GeF3 (R-3) / r²SCAN / elastic modulus c11 38.2 GPa / elastic modulus c12 -1.6 GPa / elastic modulus c13 19.8 GPa / elastic modulus c33 54.4 GPa / elastic modulus c44 31.6 GPa / elastic modulus c14 -15.9 GPa
La3AgAl3Si2 (P-62m) / r²SCAN / elastic modulus c11 85.0 GPa / elastic modulus c12 66.6 GPa / elastic modulus c13 54.0 GPa / elastic modulus c33 146 GPa / elastic modulus c44 69.3 GPa